DFT results

| compound | space group | theory | shear modulus [GPa] | Young's modulus [GPa] | Poisson ratio | density [g/cm³] | hydrostatic bulk modulus [GPa] | universal anisotropy index |
|---|---|---|---|---|---|---|---|---|
| In2YGeTe4 | P2/m, #10 | r2SCAN+rVV10 | 23.6 | 60.0 | 0.27 | 6.16 | 43.2 | 1.5 |
| AuY2S | Cmcm, #63 | DFT-r2SCAN | 39.1 | 103 | 0.32 | 7.41 | 92.8 | 1.3 |
| Zn3RuCa2 | R-3m, #166 | DFT-r2SCAN | 32.7 | 85.9 | 0.31 | 5.62 | 75.5 | 0.68 |
| Co5Zn | P-62m | DFT-r2SCAN | 85.8 | 225 | 0.31 | 9.04 | 198 | 0.28 |